Computed values

[r2SCAN] NbNi3 in P2_1/m, No. 11: Nb-site bond length averaged over the 12 nearest neighbours = 2.578 Å
[r2SCAN] Nb2Ge3 in C2/m: Nb-site bond length averaged over the 12 nearest neighbours = 2.911 Å
[r2SCAN] NbNi5 in C2/m, No. 12: Nb-site bond length averaged over the 12 nearest neighbours = 2.551 Å